Q: What does r2SCAN meta-GGA give for Au3AgCu4 (space group I4/mmm)?
A: The unscreened intraband plasma energy is 8.34 eV, the minimum unscreened ħω_p over polarizations is 8.18 eV, the Q_LSP (−ε′/ε″) at 633 nm is 1.6, the opaque-surface solar absorptance α_sol is 20 %, the light transmittance τv of a 10 nm layer is 43 % and the spectral width of the indefinite-permittivity range is 0.00 eV.

Q: What does r2SCAN+rVV10 give for Sr3AuN (space group Pm-3m)?
A: The C11 is 97.6 GPa, the C12 is 22.0 GPa and the C44 is 19.4 GPa.

Task: estimate the HSE06 hybrid DFT result for GaPSe4 (space group P222).
Answer: calculated band gap Eg 2.52 eV

Task: estimate the r2SCAN + spin-orbit coupling result for Pt4Ti2ZrSb4 (space group I-42m).
Answer: ΔSO 0.50 eV, hole-band spin splitting 12 meV, valence-band spin-splitting constant 0.22 eV Å, spin splitting of the conduction band 0.00 meV and conduction-band spin-splitting coefficient α 0.05 eV Å

Q: What does r2SCAN+rVV10 give for In3AsSe2S (space group Pmn21)?
A: The electron effective mass along a is 0.11 m_e, the electron effective mass me* along the c direction is 0.14 m_e and the effective electron mass in the b direction is 0.16 m_e.

Q: What does r2SCAN+rVV10 give for GaBa12Si3S20 (space group Pm)?
A: The magnetization M is 0.00 Bohr magnetons per atom.

Task: estimate the r2SCAN meta-GGA result for HgCaSi (space group Cmcm).
Answer: 5d orbital population per Hg atom (occupied states) 9.9, EF-referenced center of mass of the occupied Hg 5d partial DOS -7.60 eV, 3p orbital population per Si atom (occupied states) 3.6 and EF-referenced center of mass of the occupied Si 3p partial DOS -3.19 eV

Q: What does r2SCAN meta-GGA give for Ga5ZnO8 (space group F-43m)?
A: The bulk elastic modulus is 189 GPa.